non-crystalline SiO2 carrying 4.1 OH per nm² of surface, O atom (in CH3O3S; bonded to S, and to Si of the surface) of the adsorbed product of the step OH* + MeSO3H → O3SMe* + H2O, adsorbate coverage of 0.69 per nm²
functional: r²SCAN ΔSCF on r²SCAN+rVV10 geometries
remark: its lab check passed, but had no case like this; one small patch, and a learned potential made the glass; the surface is metastable, as it has a lower form; the product may have lower forms
core-level O 1s binding energy (from the vacuum level of the adsorbate-free surface, calibrated to one measured line): 539.45 eV
core-level O 1s binding-energy shift (relative to the substrate's own line): 1.24 eV
initial-state part of the O 1s shift (relative to the substrate's own line): 1.29 eV
final-state (screening) part of the O 1s shift (relative to the substrate's own line): -0.05 eV

hydroxylated α-Al2O3(0001), with 15.3 bridging OH per nm², surface O atom (bonded to 2 Al, and to Al of the adsorbate; level with the adsorbate-free surface's top heavy atom) beside the adsorbed product of the step O-H* + AlMe2Cl → O-AlMeCl* + CH4, coverage 0.73 per nm²
functional: r²SCAN ΔSCF on r²SCAN+rVV10 geometries
remark: its lab check passed, but had no case like this; the product may have lower forms
core-level O 1s binding energy (from the vacuum level of the adsorbate-free surface, calibrated to one measured line): 534.01 eV
core-level O 1s binding-energy shift (relative to the substrate's own line): -0.23 eV
initial-state part of the O 1s shift (relative to the substrate's own line): -0.61 eV
final-state (screening) part of the O 1s shift (relative to the substrate's own line): 0.38 eV

hydroxylated monoclinic HfO2(-111), with 2.3 terminal OH and 2.3 bridging OH per nm², surface O atom (bonded to 3 Hf, and to C of the adsorbate; 1.5 Å below the adsorbate-free surface's top heavy atom) beside intact adsorbed CO2, coverage 0.76 per nm²
functional: r²SCAN ΔSCF on r²SCAN+rVV10 geometries
remark: its lab check passed, but had no case like this; at best metastable, as a reacted form is lower
core-level O 1s binding energy (from the vacuum level of the adsorbate-free surface, calibrated to one measured line): 537.25 eV
core-level O 1s binding-energy shift (relative to the substrate's own line): 2.05 eV
initial-state part of the O 1s shift (relative to the substrate's own line): 1.27 eV
final-state (screening) part of the O 1s shift (relative to the substrate's own line): 0.78 eV